Calculations on Al/Sc-terminated Al3Sc(111) with one outermost Al atom replaced by N (N moves off-site on relaxation) with rev-vdW-DF2 yield a height h of N above the top atoms of the bare surface of -1.41 Å, an off-center displacement of N of 2.30 Å, a nearest N–Al separation of 1.96 Å, a nearest N–Sc separation of 2.07 Å, a partial charge on N from Bader analysis of -2.30 e and a Δr_max (host atoms) of 0.16 Å. With rev-vdW-DF2, we obtain for the N adatom on the Si-terminated IrSi(011) surface (axes b < a < c, 1.3 N atoms/nm², most stable site) a height h of N above the top atoms of the bare surface of 0.60 Å, a nearest N–Si separation of 1.76 Å, a nearest N–Ir separation of 2.02 Å and a partial charge on N from Bader analysis of -1.24 e. With rev-vdW-DF2, we obtain for N in place of one Ru atom 2.3 Å below the Ru(10-11) surface (N relaxes off the site) a height h of N above the top atoms of the bare surface of -1.17 Å, an off-center displacement of N of 1.31 Å, a nearest N–Ru separation of 1.92 Å, a partial charge on N from Bader analysis of -0.84 e and a Δr_max (host atoms) of 0.28 Å. Calculations on the NiAl(110) slab with one N atom substituted at the Ni site 4.2 Å below its Al/Ni-terminated surface (N moves off-site on relaxation) with rev-vdW-DF2 yield a height h of N above the top atoms of the bare surface of -3.26 Å, an off-center displacement of N of 1.30 Å, a nearest N–Ni separation of 1.93 Å, a nearest N–Al separation of 1.94 Å, a partial charge on N from Bader analysis of -2.18 e and a Δr_max (host atoms) of 0.38 Å. Calculations on N in place of one Ni atom in the top plane of the ferromagnetic Ni(111) surface (N moves off-site on relaxation) with rev-vdW-DF2 (remark: metastable, as the impurity lies lower away from the site) yield a height h of N above the top atoms of the bare surface of -0.02 Å, an off-center displacement of N of 1.08 Å, a nearest N–Ni separation of 1.76 Å, a partial charge on N from Bader analysis of -0.85 e, a change in the slab's magnetic moment of -2.2 μB and a Δr_max (host atoms) of 0.45 Å. Calculations on the transition state for diffusion of N into the Si-terminated C54-TiSi2(111) surface (axes a < b < c, 1.5 N atoms/nm², between its most stable site up to 2.15 Å deep and that 2.15 to 4.3 Å deep) with rev-vdW-DF2 (remark: the clean surface is partly reconstructed) yield a height h of N above the top atoms of the bare surface of -1.91 Å, a nearest N–Si separation of 1.77 Å, a nearest N–Ti separation of 1.92 Å and a partial charge on N from Bader analysis of -1.87 e. With rev-vdW-DF2, we obtain for atomic N on the Si-terminated tetragonal MoSi2(112) surface (the most weakly bound atom of an adsorbed layer of 4.8 N atoms/nm² (4 per cell), with the others left on the surface, most stable site) a height h of N above the top atoms of the bare surface of 0.74 Å, a nearest N–Si separation of 1.77 Å, a d(N–N) to the nearest other atom of the adlayer of 2.99 Å and a partial charge on N from Bader analysis of -2.16 e. Calculations on nitrogen incorporated at one Si lattice site 5.1 Å beneath the PtSi(011) surface (Si-terminated) (N relaxes to an off-site position, axes chosen so that b < a < c) with rev-vdW-DF2 (remark: a whole plane shifted sideways, so it may depend on the slab's size) yield a height h of N above the top atoms of the bare surface of -3.05 Å, an off-center displacement of N of 2.24 Å, a nearest N–Si separation of 1.74 Å, a nearest N–Pt separation of 2.06 Å, a partial charge on N from Bader analysis of -1.71 e and a Δr_max (host atoms) of 0.51 Å.